[GAM] Co3Mo4 in P6/mmm: mean density of states in a window of roughly ±0.4 eV centred on EF = 1.221 states/eV per atom, modulus of rigidity (Hill average) = 132.1 GPa, isotropic Young's modulus in the Voigt–Reuss–Hill (VRH) scheme = 338.0 GPa, second-order elastic constant C11 = 435.9 GPa, second-order elastic constant C12 = 212.8 GPa, second-order elastic constant C13 = 110.6 GPa